- free-standing ZrO₂ slab (parent phase: tetragonal P42/nmc, orientation: (101), cation layers: 6), Miller-indexed on a 3.6 × 3.6 × 5.2 Å cell, no adsorbates, 1 Nb and 1 N on Zr and O sites respectively per 45 Å² cell in the first subsurface cation layer: r²SCAN on r²SCAN+rVV10 geometries (remark: the same calculation in r2SCAN+rVV10 missed its lab check) segregation energy from the film's middle (negative if favorable) -0.126 eV per Nb